First-principles data

[r²SCAN] NaN3 (space group R-3m): high-frequency relative permittivity = 2.27, min. optical phonon freq. = 124 cm^-1, maximum phonon frequency ω_max at Γ (with NAC) = 2273 cm^-1, vibrational frequency of sodium moving in phase with its own copies = 186 cm^-1 [expt.: electronic permittivity 2.2]
[r²SCAN, averaged at 300 K] TlAsO4 (space group No. 82): direction-averaged hole mass = 3.61 m_0
[r²SCAN] ZrPtGe (space group No. 216), temperature: 300: largest eigenvalue of κ_lat (r2SCAN, phonon BTE, T = 300 K) = 14.24 W/mK, r2SCAN BTE phonon thermal conductivity κph in the direction of poorest heat conduction at room temperature = 14.24 W/mK, max/min LTC anisotropy at room temperature (DFT-r2SCAN + BTE) = 1.00, r2SCAN-BTE orientationally averaged lattice thermal conductivity at room temperature in the isotopically pure limit = 14.93 W/mK, mean phonon Γ/ω at room temperature (r2SCAN BTE) = 0.5 %, fractional contribution of intermode tunnelling to κph at room temperature from the phonon Boltzmann equation in r2SCAN = 1 %
[r²SCAN] YZrCN (space group No. 160): E_f = -1.35 eV/atom
[r²SCAN+rVV10] orthorhombic perovskite CsSrCl3: theoretical density = 3.13 g/cc, decomposition energy (negative if stable) = 18 meV/atom, cohesive energy = 4.03 eV/atom
[DD-r²SCANH with spin-orbit coupling] CsCu3S2 (space group No. 164): calculated band gap = 3.04 eV
[r²SCAN+rVV10] SiCH2Br2 (space group No. 46): decomposition energy (negative if stable) = 13 meV/atom
[r²SCAN] Hg2GeS4 (space group P-42m): E_f = -0.28 eV/atom
[r²SCAN] BaAg2GeSi (space group I4mm): ρel-ph (T = 300 K, lowest-resistivity direction) = 12.78 μΩ cm, resistivity anisotropy ρ_max/ρ_min = 1.71, Ziman resistivity ρe-ph at T = 77 K (r²SCAN) = 3.11 μΩ cm, r2SCAN relative temperature coefficient of the electron-phonon resistivity, d(ln ρ)/dT, at room temperature = 0.358 % per K, r2SCAN Drude scattering time τ at room temperature = 10.6 fs, ħω_p (r²SCAN) = 5.10 eV
[r²SCAN] Mg3Pd2AuH3 (space group No. 115): net spin moment = 0.00 μB/atom
[r²SCAN] NiCuBe2 (space group No. 225): theoretical density = 6.38 g/cc, decomposition energy (negative if stable) = 25 meV/atom, cohesive energy = 4.30 eV/atom, density of states at the Fermi level = 0.36 per eV per atom
[HSE] In3AlAs2Te3 (space group No. 8): atomic volume = 32.0 Å^3/atom
[r²SCAN] SrNi2B2N (space group No. 139): theoretical density = 5.94 g/cc, decomposition energy (negative if stable) = 100 meV/atom, cohesive energy = 5.33 eV/atom, density of states at the Fermi level = 0.51 per eV per atom
[r²SCAN] Li2HfF6 (space group No. 162): high-frequency relative permittivity = 2.23, lowest optical phonon frequency ω_opt(Γ) = 157 cm^-1, maximum phonon frequency ω_max at Γ (with NAC) = 607 cm^-1
[r²SCAN] SrMgCd3 (space group No. 119): net spin moment = 0.00 μB/atom
[r²SCAN] β-Li3TaO4 (space group No. 15): theoretical density = 5.93 g/cc, decomposition energy (negative if stable) = -26 meV/atom, cohesive energy = 5.72 eV/atom